GGA-PBEsol run on beta-Si3N4 (space group P63/m), (0001) surface, 5.8 Å film finished: ionization potential = 6.23 eV
MACE-MPA-0 (machine-learned potential) run on (1 1 0)-oriented cubic K3Sb surface, 17.4 Å thick film finished: surface energy per unit area = 0.21 J/m2
GGA-PBEsol run on (0 1 0)-oriented AuCuSn2 surface (space group Imm2), 5.2 Å thick film finished: density of states within about 0.2 eV of the Fermi energy = 0.658 states/eV per atom
HSEsol run on (1 0 0)-oriented HfO2 surface (space group Pca21), 10.4 Å thick film (remark: doubtful: the cells may differ in a second way, such as a distortion that only some of them made, so their differences needn't come from the stated change) finished: EA = 2.68 eV [measured: HfO2 (phase not stated): electron affinity 2.7 eV]
GGA-PBEsol run on Ti3Pb (space group P63/mmc), (0001) surface, 9.5 Å film finished: workfunction = 4.31 eV
HSE06 run on (0 0 1)-oriented FeSi-type RuSi surface (space group P213), 11.8 Å thick film finished: workfunction = 4.71 eV
rev-vdW-DF2 run on CdSnI3Br (space group Cm), sheet, 2 layers thick finished: calculated minimum direct band gap = 2.082 eV
vdW-DF run on CrN (space group I4/mmm) (remark: doubtful) finished: density of states within about 0.4 eV of the Fermi energy = 0.466 states/eV per atom